{"formula": "TaNbCSe2", "sg": "Cm", "xc": "PET-OMat-S (machine-learned potential)", "remark": "doubtful: it includes the strain energy of another functional's geometry", "formation energy [eV atom⁻¹]": -0.79}
{"formula": "Pt8CuAg", "sg": "P4/m", "xc": "DFT-PBEsol", "formation energy [eV atom⁻¹]": -0.01}
{"formula": "Ba3In2Bi2Sb2", "sg": "Cm", "xc": "hybrid DFT (HSE06)", "remark": "doubtful: it includes the strain energy of another functional's geometry", "formation energy [eV atom⁻¹]": -0.82}
{"formula": "Ta2WMo3N4", "sg": "P4mm", "xc": "DFT-PBEsol", "formation energy [eV atom⁻¹]": -0.71}
{"formula": "In2SeS", "sg": "Pmn21", "xc": "r2SCAN+D3(BJ)-ATM+SOC", "formation energy [eV atom⁻¹]": -0.71}
{"formula": "Hf2TiVTe8", "sg": "C2/m", "xc": "rev-vdW-DF2", "formation energy [eV atom⁻¹]": -0.65}
{"formula": "W5Mo3", "sg": "R32", "xc": "vdW-DF2", "remark": "doubtful: it includes the strain energy of another functional's geometry", "formation energy [eV atom⁻¹]": 0.15}
{"formula": "Zr10Cu4InGa", "sg": "Cmmm", "xc": "DFT-PBEsol", "formation energy [eV atom⁻¹]": -0.22}